Calculated properties

crystal, space group, system, method, remark, result
Ag-Cu compound Ag2Cu7, C2/m, "neutral N interstitial, 27-atom host supercell", WC, -, "near-Fermi-level density of states (DOS, window half-width ≈ 0.4 eV) 0.283 states/eV per atom"
La2PtPdP2, P-6m2, "As substituting for P (next to 3 Pd), 1 in 8", r2SCAN+SOC, -, "near-Fermi-level density of states (DOS, window half-width ≈ 0.4 eV) 0.331 states/eV per atom"
Zr-Cu-Sn compound ZrCuSn, P63mc, "neutral vacancy on the Cu sublattice, 36-atom host supercell", GGA-PBEsol, -, "near-Fermi-level density of states (DOS, window half-width ≈ 0.4 eV) 0.405 states/eV per atom"
barium platinum antimonide Ba6PtSb2, P31m, "Ge incorporated on the Sb sublattice, on 1 of 6 sublattice sites", HSE, -, "near-Fermi-level density of states (DOS, window half-width ≈ 0.4 eV) 0.680 states/eV per atom"
Mg-Au-Cu compound Mg4Au5Cu, P4/mmm, "Cd incorporated on the Mg sublattice (8-fold site), on 1 of 16 sublattice sites", r²SCAN, -, "near-Fermi-level density of states (DOS, window half-width ≈ 0.4 eV) 0.258 states/eV per atom"
δ-Sb2Te, -, "Co incorporated on the Sb sublattice (site 3 of 3), on 1 of 24 sublattice sites", MS-PBEl, -, "near-Fermi-level density of states (DOS, window half-width ≈ 0.4 eV) 0.304 states/eV per atom"
Ca-Ag-Zn compound CaAg2Zn2, I4/mmm, "neutral vacancy on the Ca sublattice, 25-atom host supercell", LDA, -, "near-Fermi-level density of states (DOS, window half-width ≈ 0.4 eV) 0.431 states/eV per atom"
strontium silver silicide SrAgSi, I-4m2, -, GGA-PBEsol, -, "near-Fermi-level density of states (DOS, window half-width ≈ 0.4 eV) 0.543 states/eV per atom"
Ba-Ga compound Ba3Ga2, P4/mbm, "neutral vacancy on the Ba sublattice (4-fold site), 30-atom host supercell", HSE, -, "near-Fermi-level density of states (DOS, window half-width ≈ 0.4 eV) 0.949 states/eV per atom"
cesium sodium tungsten fluoride Cs2NaWF6, Fm-3m, "neutral vacancy on the F sublattice, 30-atom host supercell", r²SCAN, "doubtful: the average over energy may be far from the value at the Fermi level itself, and can even change the other way", "near-Fermi-level density of states (DOS, window half-width ≈ 0.4 eV) 0.800 states/eV per atom"
InPS, P21/m, -, LDA, -, "near-Fermi-level density of states (DOS, window half-width ≈ 0.4 eV) 0.138 states/eV per atom"
hexagonal tricobalt nitride, -, "H incorporated on the N sublattice, on 1 of 6 sublattice sites", GGA-PBEsol, -, "near-Fermi-level density of states (DOS, window half-width ≈ 0.4 eV) 1.201 states/eV per atom; spin polarisation in the vicinity of the Fermi level -47.64 %; total magnetic moment per cell 17.81 μ_B; largest on-site spin moment 1.341 μ_B"
tetragonal Nb4N3, -, "Hf incorporated on the Nb sublattice (5-fold site), on 1 of 20 sublattice sites", HSE, -, "near-Fermi-level density of states (DOS, window half-width ≈ 0.4 eV) 0.311 states/eV per atom"
Rh-Pd-Bi compound RhPdBi4, P4/mmm, "Cd incorporated on the Bi sublattice, on 1 of 16 sublattice sites", r2SCAN+rVV10+SOC, -, "near-Fermi-level density of states (DOS, window half-width ≈ 0.4 eV) 0.501 states/eV per atom"
niobium palladium silicide NbPdSi, Pnma, "Ni incorporated on the Pd sublattice, on 1 of 8 sublattice sites", HSE12, -, "near-Fermi-level density of states (DOS, window half-width ≈ 0.4 eV) 0.363 states/eV per atom"
Sr4RuFe3O12, P4/mmm, "neutral Ru-on-Fe antisite (site 1 of 3), 40-atom cell", optPBE-vdW, "doubtful: the cells may be in different spin or electronic states, so their differences needn't come from the stated change", "near-Fermi-level density of states (DOS, window half-width ≈ 0.4 eV) 0.483 states/eV per atom; spin polarisation in the vicinity of the Fermi level 28.84 %; total magnetic moment per cell 25.34 μ_B"
Mg-La-Pt compound MgLaPt, P31m, "neutral C interstitial, 27-atom host supercell", r²SCAN, -, "near-Fermi-level density of states (DOS, window half-width ≈ 0.4 eV) 0.633 states/eV per atom"
Pd5CuIn2, Pbam, "neutral Pd vacancy (site 3 of 3), 32-atom cell", r²SCAN, -, "near-Fermi-level density of states (DOS, window half-width ≈ 0.4 eV) 0.337 states/eV per atom"
CuGePSe, R3m, -, N12, -, "near-Fermi-level density of states (DOS, window half-width ≈ 0.4 eV) 0.200 states/eV per atom"
calcium nickel silicide CaNi3Si2, P6/mmm, "Zr incorporated on the Ca sublattice, on 1 of 6 sublattice sites", HISS, -, "near-Fermi-level density of states (DOS, window half-width ≈ 0.4 eV) 0.408 states/eV per atom"
La-Y-Ru-Zn compound LaYRu2Zn, Cm, "Ti incorporated on the Y sublattice, on 1 of 6 sublattice sites", HISS, -, "near-Fermi-level density of states (DOS, window half-width ≈ 0.4 eV) 0.436 states/eV per atom"
Cr-Al compound Cr3Al, Pm-3n, -, r2SCAN-L, -, "near-Fermi-level density of states (DOS, window half-width ≈ 0.4 eV) 0.684 states/eV per atom"
γ-titanium aluminide, P4/mmm, "Ta incorporated on the Ti sublattice, on 1 of 16 sublattice sites", vdW-DF-cx, -, "near-Fermi-level density of states (DOS, window half-width ≈ 0.4 eV) 0.871 states/eV per atom"
Au, Fm-3m, "Ag substituting for Au, 3.7% Ag", HSE, -, "near-Fermi-level density of states (DOS, window half-width ≈ 0.4 eV) 0.246 states/eV per atom"